double perovskite strontium aluminum niobate
functional: DFT-r2SCAN
density: 5.50 g/cm³
energy above competing phases: -47 meV/atom
cohesive energy: 6.36 eV/atom

trigonal HfZr2N2 (P-3m1, #164)
functional: r²SCAN+rVV10
density: 9.11 g/cm³
energy above competing phases: 71 meV/atom
cohesive energy: 7.26 eV/atom
states at Fermi level: 0.46 per eV per atom

tetragonal Tl2Ba3O6 (I4/mmm, #139)
functional: DFT-r2SCAN
density: 7.50 g/cm³
energy above competing phases: 7 meV/atom
cohesive energy: 4.43 eV/atom

trigonal Ti6O (P-31c, #163)
functional: DFT-r2SCAN
density: 4.73 g/cm³
energy above competing phases: -12 meV/atom
cohesive energy: 5.31 eV/atom
states at Fermi level: 0.53 per eV per atom